We ran HISS on silicon interstitial close to the SiO2/Si3N4 interface (1.8 Å into the amorphous SiO2 from interface 1, bonded to 1 N + 2 O + 1 Si at charge +2, bonded to 2 O + 2 Si at charge 0) (remark: one site in one model; a metastable level in HSE06; includes a wider rearrangement of the stack; the defect moves or rebonds away from this site; not converged with the cell's size; the same calculation in HSE06 missed its lab check) and found that its transition level above valence band of amorphous Si3N4 (+2/+1) is 2.35 eV.